{"formula": "Sr2SnPbO6", "sg": "I4/m", "xc": "LDA", "CBM effective mass [m_e]": 0.24}
{"formula": "Pb7S2Se5", "sg": "R-3m", "xc": "PBE", "remark": "doubtful", "CBM effective mass [m_e]": 0.14}
{"formula": "CdZn2Te3", "sg": "P3m1", "xc": "PBEsol", "CBM effective mass [m_e]": 0.07}
{"formula": "InGa2B3N6", "sg": "P3m1", "xc": "LDA", "CBM effective mass [m_e]": 0.50}
{"formula": "ordered Hf0.5Zr0.5O2", "sg": "P-4m2", "case": "+1.12% shear strain between [110] and [001]", "xc": "AM05", "CBM effective mass [m_e]": 0.81}
{"formula": "4H-SiC", "sg": "P63mc", "case": "-0.8% biaxial strain in the (0001) plane", "experimental value": "unstrained SiC (4H, P63mc): electron mass = 0.36 m_e (300 K)", "xc": "GFN1-xTB (tight binding)", "CBM effective mass [m_e]": 0.53}
{"formula": "Ge8SSe7", "sg": "Cm", "xc": "optB88-vdW", "CBM effective mass [m_e]": 0.24}
{"formula": "paraelectric lithium metaniobate", "xc": "PBE", "CBM effective mass [m_e]": 0.57}